When ScNbAl2Sb2 [F222] is calculated with PBEsol, the volume per atom is 19 Å³ per atom.
When TiTa2Ru3 [P4/mmm] is calculated with PBEsol, the volume per atom is 15 Å³ per atom.